At the r²SCAN level, the (41$\bar{5}$3) twin grain boundary in hcp ruthenium shows a d$_{min}$(Ru-Ru) of 2.26 Å.